Task: estimate the LDA result for ordered Sn0.5Ge3.5C in I-4m2, #119 (+2% (100) biaxial strain, out-of-plane dimension fixed) (remark: doubtful).
Answer: density of states within about 0.2 eV of the Fermi level 0.175 states/eV per atom

Task: estimate the SevenNet-l3i5 (machine-learned potential) result for intermetallic SrPt2Hg3 in P6/mmm, #191.
Answer: energy of formation -0.34 eV per atom

Q: What does r2SCAN+D3(BJ) give for the calcium tin selenide Ca3SnSe4 in P4/mmm, #123 (under 2 GPa pressure)?
A: The volume is 25.3 Å³ per atom.

Q: What does HISS give for B2NP in R3m, #160 (biaxially strained by -0.75% in the (0001) plane)?
A: The calculated smallest direct gap is 2.901 eV, the energy relative to the unstrained cell is 1.818 meV/atom and the mean in-plane stress, positive in tension is -4.568 GPa.

Q: What does SevenNet-l3i5 (machine-learned potential) give for ZnGeIn4O8 in R3m?
A: The lowest optical phonon at the zone centre (negative if imaginary) is 63.82 cm⁻¹.

Task: estimate the r²SCAN result for the barium cadmium lanthanum oxide BaCdLa2O5 in Immm, #71.
Answer: energy of formation -2.87 eV per atom

Q: What does PET-OMat-S+D3(BJ) (machine-learned potential) give for As2TeSeCl2 in P-1 (remark: doubtful: the cell and its end members may not have kept one structure)?
A: The energy of mixing from AsSeCl and AsTeCl in the C2/m structure is 3.908 meV/atom.

Task: estimate the HISS result for orthorhombic strontium zirconate in Pnma, #62 (biaxially strained by +2% in the (001) plane).
Answer: calculated smallest direct gap 6.011 eV

Task: estimate the HSE06+D3 result for SiH3I in Pmn21, #31.
Answer: lattice constant a 7.417 Å, lattice constant b 6.305 Å, lattice constant c 4.690 Å, density 2.393 g/cm³, mean distance to the nearest neighbour 1.671 Å and shortest distance from H to its first shell of neighbours 1.477 Å

Task: estimate the WC result for intermetallic Ti3Ta in Cmcm, #63 (fixed Ti3V cell).
Answer: density of states within about 0.2 eV of the Fermi level 1.240 states/eV per atom

Q: What does r2SCAN+D4 give for ordered Cs0.2K0.8Cl in Immm, #71?
A: The energy of formation is -2.25 eV per atom.

Task: estimate the r²SCAN result for MgTl2S4 in R-3m (remark: doubtful: it includes the strain energy of another functional's geometry).
Answer: energy of formation -0.62 eV per atom